At the r2SCAN (VASP) level, copper interstitial at the I_2 intrinsic stacking fault on the (0001) plane in hexagonal CdSe [P6₃mc, #186] (charge state +1, relative to its most stable bulk site on the lower-energy side of the polar fault) (remark: not checked against measurements; uncertain by about 0.01 eV from the potential step across the fault) shows a relative defect energy ΔE at a site neighbouring 3 Se, 0.5 Å from the fault mid-plane on the anion-face side of 0.022 eV, a defect site energy at a distance of 1.1 Å from the central plane of the fault in the cation-face direction (coordination: 3 Se, 1 Cd) of 0.531 eV, a relative defect energy ΔE at a site neighbouring 4 Se, 1.3 Å from the fault mid-plane on the anion-face side of 0.037 eV, a relative defect energy ΔE at a site neighbouring 3 Se, 1.6 Å from the fault mid-plane on the anion-face side of 0.001 eV, a relative energy of the site coordinated by 3 Se, 1.9 Å from the fault centre towards the cation-terminated face of 0.022 eV and a relative energy of the site coordinated by 4 Se, 2.2 Å from the fault centre towards the cation-terminated face of 0.057 eV.

At the r2SCAN+rVV10 level, the band of the antisymmetric Hf-O stretch of OH bonded to two Hf (3 modes per cell) at the reacting site before the step O-H* + (O)2HfCl2* → (O)3HfCl* + HCl (earlier: HfCl4 binds at O-H and loses Cl as HCl, then the grafted group loses Cl as HCl to another O-H; one surface proton had also moved) on hydroxylated m-HfO₂(001) with 7.6 bridging OH/nm² (computational cell 1.1 nm² in area) (remark: not checked against measurements; less sure, as it couples to atoms that were held) shows an infrared intensity I_⊥ (per cell, field perpendicular to the surface plane) of 33 km/mol.

According to r2SCAN, an In atom (bonded to 5 O; 3.96 Å from the defect) at an O vacancy (charge 0; the missing O was bonded to 1 In and 2 Ga; nearest metals Ga at 1.8 Å, In at 1.8 Å, Ga at 2.6 Å, Ga at 3.3 Å and Ga at 3.3 Å) in amorphous In-Ga-Zn oxide (In:Ga:Zn = 1:4:1) (remark: such values missed their lab check, which had only other elements; a learned potential made the glass) has a QCC C_Q for In-115 of -155 MHz and an asymmetry η_Q of the quadrupole coupling tensor of 0.73.

According to LDA, rocksalt-structured AlN with 16.7% of its cation sites taken by Be and 16.7% by Ti (zero external stress, random alloy modelled by one Al₃₂Be₈Ti₈N₄₈ SQS) (remark: the same calculation in r2SCAN+rVV10 missed its lab check) has a relative energy (wurtzite phase = 0) of 123.4 meV per formula unit.

At the LDA level, AlN in the flat-layer P6_3/mmc-type hexagonal structure (planarity imposed), with Zn on 16.7% and Ti on 16.7% of cation sites (epitaxially strained to the (0001) plane of the wurtzite phase at 0% biaxial strain, single Al₃₂Zn₈Ti₈N₄₈ SQS) (remark: not checked against measurements) shows a lattice constant a of 3.142 angstrom and a c lattice parameter of 4.454 angstrom.

At the HSE06 on r2SCAN geometries level, an O atom (bonded to 1 In and 2 Ga; 3.02 Å from the defect) at interstitial H (charge -1; as H on metal; nearest metals Ga at 1.5 Å, In at 2.3 Å, Ga at 3.4 Å, Ga at 3.7 Å and Zn at 3.8 Å) in non-crystalline In–Ga–Zn oxide with [In]:[Ga]:[Zn] = 3:2:1 (remark: such values missed their lab check; a learned potential made the glass; usually not the lowest form at this charge; includes a lasting rearrangement of the glass) shows an electric quadrupole coupling constant C_Q of the O-17 nucleus of 3.98 MHz.

According to r2SCAN+rVV10, the ligand transfer F* + AlCl(CH3)2 → CH3* + AlFCl(CH3), which hands CH3 to a top Al atom (originally bonded to 2 O and 2 F; already with 2 CH3 in place of as many F) on (0001) surface of fluorinated α-Al₂O₃, 10.2 F atoms/nm² (periodic surface cell, 1.37 nm² in area) (remark: this method missed its lab check on barriers; a lower path may exist; other bonds change too; the barrier may be largely the molecule's release from another site; the product has a lower form; the starting surface has a lower form) has a maximum energy climb along the path through desorption, from any state to a later one of 4.85 eV.

According to HSE06 on r2SCAN geometries, a Zn atom (bonded to 4 O; 3.58 Å from the defect) at an O vacancy with one H 2.8 Å away (charge -1; as H on metal; the missing O was bonded to 3 Ga; the metals nearest to the vacant site are Ga at 1.5 Å, Ga at 1.6 Å, Ga at 2.3 Å, Ga at 2.9 Å and Ga at 3.1 Å) in amorphous oxide of Ga and Zn in the atomic ratio 5:1 (remark: such values missed their lab check; a learned potential made the glass; metals trap two of the electrons) has a ⁶⁷Zn NQCC (C_Q) of 31.2 MHz.

According to r2SCAN+rVV10, a shorted capacitor of tetragonal (P4mm) PbTiO3 (001) between NbO2-ended SrNbO3(001) electrodes (17 cation planes thick, ending in PbO, cubic perovskite SrNbO3 strained to fit the film, started as one domain, polarity named as it started, at the interface that the polarization points away from) (remark: not checked against measurements; the film split into two opposed domains, so its polarization and field are only means; the relaxation didn't fully converge) has a N_contacts/A for O(film)–Nb(electrode) of 6.6 per nm², a minimum distance between O in the film and Nb in the electrode of 1.87 angstrom, an avg. contact length, film O to electrode Nb of 1.87 angstrom, a N_contacts/A for Pb(film)–Nb(electrode) of 26.6 per nm², a minimum distance between Pb in the film and Nb in the electrode of 3.69 angstrom and an avg. contact length, film Pb to electrode Nb of 3.69 angstrom.

According to HSE06, chlorine substituting for oxygen in amorphous indium zinc oxide with In:Zn = 1:5 (E_F = E_C, relative to ½Cl₂ and ½O₂, O site with Zn neighbors at 1.96, 1.99, 2.01 and 2.09 Å in the pristine host) (remark: a learned potential made the glass; not checked against measurements; one site in one model) has a defect formation energy E^f[X^q] for q = +1 of 1.07 eV.

According to r2SCAN+rVV10 on rev-vdW-DF2 geometries, an ordered monolayer of the thiol C18H38S (R-SH → RS* + ½ H2, R = octadecyl) on bare θ-TaN(0001), ending in Ta (3.84 molecules per nm², 2 per cell) (remark: this kind of calculation missed its lab check; such changes were mostly too negative) has a work function shift ΔΦ on coating of -2.00 eV.

At the harmonic transition-state theory on rev-vdW-DF2 level, the reaction Rh(MeCp)(chd)* → Rh(cyclo[CH2CHCHCHCHCH])(MeCp)* + H* on Rh(111) precovered with 7.6 O per nm² (1.57 nm² cell, chd: 1,3-cyclohexadiene) (remark: this method missed its lab check on clean surfaces' barriers; includes a transfer of charge that depends on the cell, and is probably overstated; the layer has a lower arrangement that the search missed; the layer rearranges into a higher form than its reference, and a lower one may exist; the search may have missed a lower arrangement of the layer; may be too fast, as any rise to the separated fragments isn't counted) shows a decadic logarithm of the forward rate coefficient in s⁻¹ at 200 °C of 7.2, a decadic logarithm of the forward rate coefficient in s⁻¹ at 300 °C of 8.1 and a decadic logarithm of the forward rate coefficient in s⁻¹ at 400 °C of 8.7.